r2SCAN+rVV10 predicts that a 6-layer stack of BN in Ab Ca Ab Bc Ca Ab stacking (site order: bottom to top, uppercase = anion) (remark: not checked against measurements) has an average electrostatic potential at the atoms of layer 2 relative to those of layer 1 (layers numbered from the bottom) of -90.3 mV, a charge transfer (CT) in electrons from lower layer 1 to upper layer 2 of 2.99 ×10¹² cm⁻², an average electrostatic potential at the atoms of layer 3 relative to those of layer 2 (layers numbered from the bottom) of 123.1 mV, a charge transfer (CT) in electrons from lower layer 2 to upper layer 3 of -3.27 ×10¹² cm⁻², an average electrostatic potential at the atoms of layer 4 relative to those of layer 3 (layers numbered from the bottom) of 125.2 mV and a charge transfer (CT) in electrons from lower layer 3 to upper layer 4 of -3.23 ×10¹² cm⁻².